Q: What does r2SCAN+rVV10 give for one Kr atom in LaAlO3 glass (at one cell's lowest site, centred 1.92 Å from the nearest atom of the undisturbed glass, closest contact Kr to O 2.87 Å) (remark: not checked against measurements; a learned potential made the glass; bonds of the glass change)?
A: The binding energy of the dissolved species in the host (free gas as zero, negative if bound) is 1.03 eV and the ZPE correction to the solution energy is 0.02 eV.

Q: What does optB86b-vdW on r2SCAN geometries give for Rh on Al's site in TiAl3 (space group I4/mmm) (the lowest of the inequivalent sites) (remark: not checked against measurements)?
A: The dissolution energy of Rh with elemental bulk Rh and Al as reference states is -0.20 eV.